| compound | case | method | result |
|---|---|---|---|
| gaseous BBr3(PMe3) | name: tribromo(trimethylphosphine)boron | ωB97X-D3(BJ) | B-Br distance (center to ligand) 1.995 Å; B-P distance 1.932 Å; Br-B-Br angle 113 degrees; Br-B-P angle 106 degrees |
| saddle point for the gas-phase BBr3 + BH3 → BHBr2 + BH2Br ligand-exchange reaction | singlet PES, step 2/2 | ωB97X-D3(BJ) | B-Br distance (bond that the reaction breaks) 2.92 Å; B-Br Mayer bond order (bond that the reaction breaks) 0.12; B-H distance (bond that the reaction breaks) 1.74 Å; B-H Mayer bond order (bond that the reaction breaks) 0.18; B-H distance (bond that the reaction forms) 1.21 Å; B-H Mayer bond order (bond that the reaction forms) 0.81 |